Computed values

Crystal	Space group	System	Theory	Remark	Result	expt.
Sn4Ge2SeTe5	P3m1, trigonal	-	B1WC	-	V/N 28.7 A^3/atom	-
CoPt2Pd2	I4mm, tetragonal	-	SevenNet-l3i5 (machine-learned potential)	-	lowest optical phonon frequency at Γ (imaginary shown as negative) 57.73 1/cm	-
CdMg5S5Se	P3m1, trigonal	-	PBEsol	-	harmonic average of the effective mass of holes over crystal directions 0.659 m₀; shear modulus (VRH average) 17.29 GPa; isotropic Young's modulus in the Voigt–Reuss–Hill (VRH) scheme 47.05 GPa; second-order elastic constant C11 81.40 GPa; second-order elastic constant C12 48.28 GPa	-
KNaCd2As2	P4mm, tetragonal	-	r2SCAN	-	a-axis length 4.485 angstrom; unit cell dimension c 7.720 angstrom; crystal density 4.671 g/cm^3; average nearest-neighbor distance ⟨d_NN⟩ 2.955 angstrom; average nearest-neighbor distance around As (CN = 4) 2.798 angstrom	-
gamma-indium monoselenide	R3m, rhombohedral	-	TPSSh	-	calculated E_g^dir 1.031 eV	smallest direct gap 1.35 eV (rhombohedral)
LaIrAs	I41md, tetragonal	biaxially strained by -2% in the (100) plane	PBEsol	without LO-TO splitting	ω_max(Γ) 270 1/cm	-
AgAlSnTe4	I-4, tetragonal	-	BEEF-vdW	-	V/N 35.5 A^3/atom	-
VMnRu2	P4/mmm, tetragonal	-	AM05	-	DOS near E_F (about ±0.2 eV) 0.649 states/eV per atom; ⟨v_F⟩ 3.534 10⁵ m/s; spin polarization P close to the Fermi level 20.66 %; highest spin magnetic moment among all atomic sites 3.008 μ_B	-
Zr3Ta2Al	Cmmm	-	r2SCAN+rVV10	doubtful: the cell and its end members may not have kept one structure	mixing energy relative to Ta5Al and Zr5Al in the Cmmm structure 105.5 meV atom⁻¹	-
wurtzite indium antimonide	-	-	rev-vdW-DF2	-	lowest optical phonon frequency at Γ (imaginary shown as negative) 30.30 1/cm	-
MgPt3Ag2	P-3m1, trigonal	-	PET-OMat-S (machine-learned potential)	-	V/N 16.4 A^3/atom	-
TaHfMo2P4	Pmm2	-	r2SCAN	-	ΔH_f -0.91 eV atom⁻¹	-